Simulation summary

Within harmonic transition-state theory on RPBE//rev-vdW-DF2, the NH3 + O → NH2 + OH reaction with all species adsorbed on Rh(211) is found to have a log10 of the reverse rate coefficient in s⁻¹ per surface site at 300 °C, for unit coverages of the reacting species of 2.6.